According to r2SCAN, ZrCoSi (P4/nmm) has a formation energy of -0.80 eV/atom.

Measurements on Na2O2 (hexagonal, P-62m) find a density of 2.6 g/cm³. At the r2SCAN level, Na₂O₂ (P6₃/mmc) shows a D_calc of 2.65 g/cm3, a formation energy ΔEcp relative to the most competing phases of 15 meV per atom and a cohesive energy (E_coh) of 3.14 eV/atom.